Simulation summary

Mn2Co4TlGa intermetallic [R-3m, No. 166], substitutional lithium on the manganese site (LiMn), 1 out of 8 by SevenNet-l3i5 (machine-learned potential) -> substitutional energy 0.45 eV
tetragonal WSi2 [I4/mmm], Ta substituting for W, under -0.5% of biaxial strain in the (001) plane, 1 in 9 by MACE-MPA-0 (machine-learned potential) -> substitutional energy -0.14 eV
CuAl [P-6m2], Pb substituting for Cu, 1 in 18 by PW91 (remark: doubtful: it includes the strain energy of another functional's geometry) -> substitutional energy 3.12 eV
rutile TiO2, substitutional germanium on the titanium site (GeTi), 1 out of 8 by PET-OMat-S (machine-learned potential) -> substitutional energy 4.40 eV
GaSbP6 [R3m, No. 160], substitutional lead on the gallium site (PbGa), at a (0001) biaxial strain of +2% (ordered structure's axes), site fraction 1/4 by DFT-PBEsol -> substitutional energy 0.29 eV
thortveitite-type Cd2As2O7 [C2/m, No. 12], substitutional chlorine on the oxygen site (ClO) (site 2 of 3), 1 out of 21 by SevenNet-0 (machine-learned potential) -> substitutional energy 0.87 eV
GaAlAs2 (gallium aluminum arsenide) [P3m1, No. 156], substitutional cadmium on the gallium site (CdGa) (site 3 of 3), 1 out of 9 by DFT-PBE (remark: doubtful: it includes the strain energy of another functional's geometry) -> substitutional energy 1.11 eV
InAl3P2As2 [Pm, No. 6], substitutional silicon on the phosphorus site (SiP) (next to 3 Al and 1 In), (001) biaxial strain ε = +2.4% ({0001} in hexagonal indices), substitution fraction 1/8 by PET-OMat-S (machine-learned potential) -> substitutional energy 1.67 eV
WMo3STe7 [Pm, No. 6], substitutional arsenic on the sulfur site (AsS), 1 out of 4 by DFT (LDA) (remark: doubtful: it includes the strain energy of another functional's geometry) -> substitutional energy 1.54 eV
Co3NiSi8 (cobalt nickel silicide) [P-1, No. 2], substitutional aluminum on the silicon site (AlSi) (next to 2 Co and 2 Ni), 1 out of 24 by DFT-PBEsol -> substitutional energy 0.16 eV
fluorite-type CoSi2 [Fm-3m], Pd substituting for Co, 1 in 8 by BLYP (remark: doubtful: it includes the strain energy of another functional's geometry) -> substitutional energy 0.76 eV
SnSi2CGe2 [P1], Ga substituting for Sn (next to 2 C and 2 Ge), 1 in 6 by DFT-PBEsol -> substitutional energy -0.49 eV
InP (indium phosphide) [I-4m2, No. 119], substitutional zinc on the indium site (ZnIn), +2% biaxial strain in the (001) plane, 1/16 doping by PBE+D3 (remark: doubtful: it includes the strain energy of another functional's geometry) -> substitutional energy 0.40 eV
WVS3Se [P3m1], Bi substituting for V, 1 in 4 by r2SCAN+rVV10 (remark: doubtful: it includes the strain energy of another functional's geometry) -> substitutional energy 5.32 eV
HfZrSi2O8 [I-4m2, No. 119], substitutional bismuth on the hafnium site (BiHf), 1 out of 4 by DFT-r2SCAN (remark: doubtful: it includes the strain energy of another functional's geometry) -> substitutional energy 9.52 eV
CuS2 [Pa-3], Se substituting for S, 1 in 16 by AM05 (remark: doubtful: it includes the strain energy of another functional's geometry) -> substitutional energy 0.12 eV
CuPt-ordered InGaAs2, substitutional cadmium on the indium site (CdIn), 1 out of 7 by optB88-vdW (remark: doubtful: it includes the strain energy of another functional's geometry) -> substitutional energy 0.71 eV
α2-Ti3Ga, substitutional tungsten on the titanium site (WTi), 1 out of 18 by revPBE (remark: doubtful: it includes the strain energy of another functional's geometry) -> substitutional energy 0.51 eV
LiCaSn intermetallic [P-6m2, No. 187], substitutional nickel on the lithium site (NiLi) (3-fold site), 1 out of 12 by r2SCAN+rVV10 -> substitutional energy 1.33 eV
BiSbTe3, Mn substituting for Bi in a sheet, 1 in 4 by MACE-MPA-0 (machine-learned potential) -> substitutional energy 0.39 eV
ScInSi2O7 [C2], Sn substituting for In, 1 in 4 by DFT-r2SCAN -> substitutional energy 1.84 eV
TaIrCo2 intermetallic [P4/mmm, No. 123], substitutional gold on the iridium site (AuIr), 1 out of 8 by DFT-PBEsol (remark: doubtful: it includes the strain energy of another functional's geometry) -> substitutional energy 0.96 eV
B6N5P [Cm, No. 8], substitutional carbon on the nitrogen site (CN) (site 3 of 5), 1 out of 15 by DFT-PBE (remark: doubtful) -> substitutional energy 1.07 eV
InAlPAs [Pm, No. 6], substitutional lead on the indium site (PbIn) (site 2 of 3), 1 out of 6 by LAK (remark: doubtful: it includes the strain energy of another functional's geometry) -> substitutional energy 1.90 eV